## InGaSeTe [R3m], +1.5% biaxial strain in the (0001) plane
PBE+D4 results
energy relative to the unstrained structure: 3.118 meV atom⁻¹
mean biaxial stress (tension positive): 1.101 GPa

## orthorhombic HfTiV2O8 [Cmm2, #35], +1% biaxial strain in the (010) plane
DFT (r2SCAN) results
magnetization M: 0.2 μB/atom